* delta-TaNO(1 1 0) surface, t_film = 9.7 Å: r2SCAN+rVV10 calculated band gap 2.43 eV [expt.: TaNO (phase not stated): band gap 2.4 eV (n-type)]
* Cd3HgSeTe3 (space group Cm), (010) surface, 6.8 Å film: HISS calculated band gap 2.23 eV